DFT results

Q: What does rev-vdW-DF2 give for N incorporated interstitially just under the mixed Ni–Si termination of NiSi(111) (axes b < a < c, the most weakly bound atom of an adsorbed layer of 5.2 N atoms/nm² (4 per cell), with the others left on the surface, most stable site up to 2.15 Å deep) (remark: this method missed its lab check on pure metals; the layer reconstructs the surface, and other reconstructions may be lower)?
A: The energy with respect to surface-adsorbed N is 1.69 eV.